{"compound": "MnNi5", "system": "(10-10)-oriented film, ~7 Å thick ({11-20} of the parent hexagonal lattice), outermost Ni replaced by Pd", "method": "DFT-r2SCAN", "E_vac − EF [eV]": 4.6}
{"compound": "SrAu6Si", "space_group": "R-3m", "system": "(10-10) surface, 9.7 Å film", "method": "BEEF-vdW", "E_vac − EF [eV]": 4.4}
{"compound": "titanium digermanide", "system": "(0001)-oriented film, t ≈ 11 Å, outermost Ti atoms replaced with V", "method": "DFT-r2SCAN", "remark": "doubtful", "E_vac − EF [eV]": 4.4}
{"compound": "ordered Hf0.5Zr0.5Ga", "space_group": "I-4m2", "system": "(100) face, 9.6-Å-thick slab", "method": "r2SCAN+rVV10", "E_vac − EF [eV]": 4.0}
{"compound": "Ir2Rh", "space_group": "P-3m1", "system": "(0001) face, 19.8-Å-thick slab", "method": "DFT-PBEsol", "E_vac − EF [eV]": 5.6}
{"compound": "Rh2Pt", "space_group": "Pnma", "system": "(100) face, 8.1-Å-thick slab", "method": "HSE12s", "E_vac − EF [eV]": 4.4}
{"compound": "HfTi2Ga2", "space_group": "P4/mbm", "system": "(100) face, 7.2-Å-thick slab", "method": "r2SCAN+SOC", "E_vac − EF [eV]": 4.0}
{"compound": "Nb4CrN5", "space_group": "I4/m", "system": "(100) face, 13.7-Å-thick slab", "method": "DFT-PBEsol", "E_vac − EF [eV]": 3.3}
{"compound": "AgZn4", "space_group": "C2/m", "system": "(001) surface, 16.5 Å film", "method": "vdW-DF3-opt2", "E_vac − EF [eV]": 4.4}
{"compound": "MgAg8Sn2", "space_group": "C2/m", "system": "(110) face, 7.9-Å-thick slab", "method": "DFT-r2SCAN", "E_vac − EF [eV]": 4.2}
{"compound": "Ir4Al", "system": "(100)-oriented film, approximately 9 Å thick, {310} in cubic notation", "method": "BEEF-vdW", "E_vac − EF [eV]": 5.1}
{"compound": "La2PdAgGe2", "space_group": "P-6m2", "system": "(11-20) face, 6.6-Å-thick slab", "method": "DFT-r2SCAN", "E_vac − EF [eV]": 3.8}
{"compound": "YAu2Ga2", "space_group": "I4/mmm", "system": "(100) surface, 6.0 Å film", "method": "DFT (LDA)", "E_vac − EF [eV]": 4.0}
{"compound": "HfTa4Nb5", "space_group": "P4/mmm", "system": "(101) face, 12.9-Å-thick slab", "method": "HISS", "E_vac − EF [eV]": 3.7}
{"compound": "Co2PtNiCu4", "space_group": "P3m1", "system": "(11-20) face, 6.4-Å-thick slab", "method": "DFT-HSE06", "E_vac − EF [eV]": 4.4}
{"compound": "Hf2IrPd", "system": "(001)-oriented film, thickness: approx. 9 Å, indexing: ordered cell", "method": "HISS", "E_vac − EF [eV]": 4.2}
{"compound": "WInO4", "space_group": "Cmmm", "system": "(010) face, 14.1-Å-thick slab", "method": "r2SCAN+rVV10", "E_vac − EF [eV]": 4.4}
{"compound": "BaAuIn2Ge", "space_group": "I4mm", "system": "(100) surface, 7.0 Å film", "method": "DFT-PBEsol", "E_vac − EF [eV]": 3.7}
{"compound": "lacunar spinel Ti4GaS8", "system": "(001) face, 14.8-Å-thick slab", "method": "DFT-PBEsol", "E_vac − EF [eV]": 4.8}
{"compound": "LiNbOsSn", "space_group": "F-43m", "system": "(110) face, 13.4-Å-thick slab", "method": "HISS", "remark": "doubtful", "E_vac − EF [eV]": 3.9}
{"compound": "Au3Cu3Ga", "space_group": "P63/m", "system": "(0001) surface, 11.2 Å film", "method": "DFT-PBEsol", "E_vac − EF [eV]": 5.1}
{"compound": "Sr2Au2Bi", "space_group": "Cmmm", "system": "(110) face, 13.5-Å-thick slab", "method": "r2SCAN+SOC", "remark": "doubtful", "E_vac − EF [eV]": 2.6}
{"compound": "Co3Pd", "system": "(0001) film, about 8 Å thick, with W for the outermost Pd", "method": "TM", "E_vac − EF [eV]": 5.2}
{"compound": "Sc5Co", "space_group": "C2/m", "system": "(100) face, 5.1-Å-thick slab", "method": "r2SCAN+rVV10", "E_vac − EF [eV]": 3.5}